BaZrO3 in its perovskite form, epitaxial (111) film, -2% in-plane biaxial strain, P-1 symmetry, axes apc ≤ bpc ≤ cpc; LDA (remark: the same calculation in PBEsol on the r2SCAN+rVV10 structure missed its lab check); optical permittivity along a 4.92; optical permittivity along b 4.96; optical permittivity along c 4.98
missing O atom near the interface of amorphous Al2O3 with amorphous In3GaZn2O8, mixed Ga/In/Zn coordination (1/1/2), 6.8 Å inside a-In3GaZn2O8 from interface 1, EF at the top of the a-In3GaZn2O8 valence band, μ set by molecular O2; HISS (remark: one site in one model; includes a wider rearrangement of the stack; not converged with the cell's size; not checked against measurements); formation energy (charge +1) 0.94 eV; formation energy (charge 0) 3.48 eV
vacant O site in amorphous In–Ga–Zn oxide (In:Ga:Zn = 4:1:1), sample-averaged; HSE06 (relaxed in HSE06) (remark: a learned potential made the glass; not checked against measurements); long-range migration barrier from the deepest site (charge +2) 1.38 eV
Au (space group Fm-3m), substitutional Ti impurity (Ti_Au); PBEsol + defect scattering theory (remark: it's magnetic in only some functionals); residual resistivity in the dilute limit 12.9 μΩ cm per at.%
dissociative electron capture by gaseous SbBr2(NH2) to give SbBr(NH2)⁻ and atomic bromine; CCSD(T)//ωB97X-D3(BJ) (remark: not checked against measurements); thermochemical threshold energy at 0 K 1.27 eV
a-InGaZnO (In:Ga:Zn = 1:2:1), O atom (neighbours Zn at 1.93 Å (which has 4 O), Ga at 1.96 Å (4 O), In at 2.14 Å (5 O), In at 2.58 Å (6 O); 2.04 Å from the defect) at an O vacancy holding one H (charge -1; as H on metal; the missing O was bonded to 1 In, 2 Ga and 1 Zn; nearest metals Ga at 1.8 Å, In at 2.0 Å, In at 2.2 Å, Zn at 2.5 Å and In at 3.2 Å); r²SCAN (remark: not checked against measurements; a learned potential made the glass; the structure isn't a minimum in HSE06; metals trap two of the electrons, and in HSE06 such forms are almost never as stable as charge +1; without the cell's charged background, about 0.2 eV higher per unit of positive charge; with the core hole its sign may differ); initial-state O 1s binding-energy shift (relative to its element's mean in the defect-free film) -0.57 eV; initial-state O 1s binding-energy shift (relative to the same atom without the defect) -0.63 eV
CH3N(C)CH2CH(CH2)O* → CH3N(C)CH2CHCH2* + O* on Ni(111); rev-vdW-DF2; C-O distance in the transition state (breaking bond) 1.94 Å; magnitude of the transition state's imaginary frequency (rigid slab) 420 cm-1; net Bader charge on the adsorbate in the transition state -0.97 e; zero-point correction to the forward barrier -0.06 eV
amorphous indium zinc oxide with an atomic In:Zn ratio of 1:2, Zn atom (bonded to 4 O at 1.91 to 2.07 Å), sample 1, generated by quenching, no defect introduced; r2SCAN with semicore states (remark: such values missed their lab check; a learned potential made the glass; the sign means little, as η is near 1); quadrupole coupling C_Q of ⁶⁷Zn -20.0 MHz
gas-phase reaction Zn(nPr)Cl → ZnHCl + propene; ωB97M(2)//PBE0-D3(BJ) (remark: not checked against measurements); activation enthalpy at 298 K (one step) 207.0 kJ/mol
adsorbate-free Cu(111), surface Cu atom (bonded to 9 Cu, and to C of the adsorbate; 0.1 Å above the adsorbate-free surface's top heavy atom; one of 2 alike) beside intact adsorbed W(CO)6, adsorbate coverage of 1.14 per nm²; RPBE ΔSCF on r2SCAN+rVV10 geometries (remark: its lab check passed, but had no case like this; at best metastable, as a reacted form is lower); core-level Cu 2p3/2 binding energy (from the Fermi level, calibrated to one measured line) 933.37 eV; core-level Cu 2p3/2 binding-energy shift (relative to the substrate's own line) 0.56 eV
amorphous In-Ga-Zn oxide (In:Ga:Zn = 4:2:3), O atom (bonded to 1 In and 3 Zn at 2.00 to 2.11 Å), defect-free, quenched sample 4; HSE06 on r2SCAN geometries (remark: such values missed their lab check; a learned potential made the glass); quadrupole coupling C_Q of ¹⁷O -3.46 MHz
bare Ru(0001) substrate, ordered monolayer of the amine C6H7N (R-NH2 → RNH2*, R = phenyl), molecules packed at 4.54 per nm², 2 to a cell; rev-vdW-DF2 (remark: this kind of calculation missed its lab check; such changes were mostly too negative; not every molecule is bonded to the surface); change in work function on coating -1.41 eV